First-principles data

Na4Ti5O12 [P-3] was studied in r2SCAN meta-GGA, where its total magnetic moment per atom equals 0.0 Bohr magnetons per atom.
Within r2SCAN+rVV10, LaAu5 [F-43m] is found to have a total magnetic moment per atom of 0.0 Bohr magnetons per atom.
Within r2SCAN+rVV10, Mg(BF4)2 [P1] is found to have a total magnetic moment per atom of 0.0 Bohr magnetons per atom.
Within r2SCAN+rVV10, Tl2Mo3Te3 [Cmcm] is found to have a total magnetic moment per atom of 0.0 Bohr magnetons per atom.
LiAl(CN2)2 [I-42d] was studied in r2SCAN+D4, where its total magnetic moment per atom equals 0.0 Bohr magnetons per atom.
6R-tantalum(IV) sulfide was studied in optB86b-vdW, where its total magnetic moment per atom equals 0.0 Bohr magnetons per atom.
PrScCl6 [P-6] was studied in r2SCAN+rVV10 (remark: 4f moments left out), where its total magnetic moment per atom equals 0.0 Bohr magnetons per atom.
Ta3Mo2Rh3Si4 [Pm] was studied in r2SCAN meta-GGA, where its total magnetic moment per atom equals 0.0 Bohr magnetons per atom.
barium hexafluorogermanate [R-3m] was studied in r2SCAN meta-GGA, where its total magnetic moment per atom equals 0.0 Bohr magnetons per atom.
SrLaPt2Si2 [Imm2] was studied in r2SCAN meta-GGA, where its total magnetic moment per atom equals 0.0 Bohr magnetons per atom.
Ba2Cd(BO3)2 [C2/m] was studied in r2SCAN meta-GGA, where its total magnetic moment per atom equals 0.0 Bohr magnetons per atom.
Y4Pb3Si [Amm2] was studied in r2SCAN meta-GGA, where its total magnetic moment per atom equals 0.0 Bohr magnetons per atom.
half-Heusler ThNiSn was studied in r2SCAN meta-GGA, where its total magnetic moment per atom equals 0.0 Bohr magnetons per atom.
antifluorite dirubidium oxide was studied in rev-vdW-DF2, where its total magnetic moment per atom equals 0.0 Bohr magnetons per atom.
Within r2SCAN meta-GGA, Hf3Zr3RuBi2 [P-62m] is found to have a total magnetic moment per atom of 0.0 Bohr magnetons per atom.
Within r2SCAN+rVV10, LiSrCuI4 [Pnma] is found to have a total magnetic moment per atom of 0.0 Bohr magnetons per atom.
RaBaI2F2 [P4mm] was studied in r2SCAN meta-GGA, where its total magnetic moment per atom equals 0.0 Bohr magnetons per atom.
BaMg3Zn2 [P6/mmm] was studied in r2SCAN meta-GGA, where its total magnetic moment per atom equals 0.0 Bohr magnetons per atom.
Within r2SCAN meta-GGA, Cr2Se2S [C2/m] is found to have a total magnetic moment per atom of 0.0 Bohr magnetons per atom.
Within r2SCAN meta-GGA, SrPd2Ag4 [I4/mmm] is found to have a total magnetic moment per atom of 0.0 Bohr magnetons per atom.
BaMgAl2Si [I4mm] was studied in DFT (PBEsol), where its total magnetic moment per atom equals 0.0 Bohr magnetons per atom.
Within r2SCAN meta-GGA, NbSe2 [C2/m] is found to have a total magnetic moment per atom of 0.0 Bohr magnetons per atom.
Within r2SCAN meta-GGA, BaSr4Au2O8 [I4/mmm] is found to have a total magnetic moment per atom of 0.0 Bohr magnetons per atom.
Within r2SCAN meta-GGA, Ta2MoH2 [Imm2] is found to have a total magnetic moment per atom of 0.0 Bohr magnetons per atom.